{"formula": "m-zirconium(IV) oxide", "case": "F substitutional on O (FO), charge 0, spin 1/2, on the O site with 3 Zr at a mean 2.09 Å, about C1 symmetry, nucleus: Zr with 7 O at 2.06 to 2.25 Å, 3.41 Å from the atom with the most spin", "xc": "PBEsol on HSE06 geometries", "remark": "hardly checked against measurements for such a metal; much of the isotropic part may be the PAW potential's error; the isotropic part is numerically unsure by about 3 MHz; the orbital term is left out, and may be large; the isotropic part lacks core polarization", "isotropic ⁹¹Zr hyperfine coupling a [MHz]": -5.07}